DFT results

| Compound | Symmetry | System | Theory | Result |
|---|---|---|---|---|
| V10Mg11O21 | Cm, #8 | - | DFT-r2SCAN | largest atomic magnetic moment 2.14 μ_B; μ_0M 0.00 T; energy by which FM order is favored over the best competing order -342 meV per magnetic atom |
| Ti2BeZn | Fm-3m | - | DFT-r2SCAN | B_0 129 GPa |
| YLaTeO6 | P321, #150 | - | DFT-HSE06 | calculated VBM–CBM gap 5.17 eV |
| Hf3GeO8 | I-42m, #121 | (1 1 0) surface | DFT-r2SCAN | E_surf 1.65 J/m^2 |
| CdSiTe3 | C2221, #20 | - | r2SCAN+rVV10 | formation enthalpy -0.24 eV/atom |
| AgCu2TaTe2S2 | P2 | - | DFT-r2SCAN | density ρ 5.97 g/cm3; signed distance to the hull of all other phases (positive above) 23 meV per atom; atomization energy per atom 4.14 eV/atom |
| EuAg15BeAl7B8O32 | P1 | - | DFT-r2SCAN | B_0 155 GPa |
| Nb16Ca6TlRbO32 | P1, #1 | - | DFT-r2SCAN | formation enthalpy -2.79 eV/atom |
| Sn7Ni3Co4 | P6/mmm, #191 | - | DFT-r2SCAN | density ρ 8.78 g/cm3; signed distance to the hull of all other phases (positive above) 49 meV per atom; atomization energy per atom 4.02 eV/atom; N(E_F) 0.50 per eV per atom |
| Cu3PSe4 | I-42m, #121 | (1 0 2) surface | DFT-r2SCAN | work function φ 5.46 eV |
| RhMg2Si | P63/mmc, #194 | - | DFT-r2SCAN | average volume per atom 16.7 Å3/atom |
| Al15Co16B | P-1, #2 | - | DFT-r2SCAN | formation enthalpy -0.47 eV/atom |